DFT results

An O atom (bonded to 2 In, 1 Ga and 1 Zn at 1.90 to 2.26 Å) in reduced-density amorphous InGaZnO4 (ρ = 5.53 g cm⁻³) (pristine structure from quench run 7) was studied in LAK on r2SCAN geometries (remark: such values missed their lab check; a learned potential made the glass), where its ¹⁷O QCC (C_Q) equals 3.44 MHz.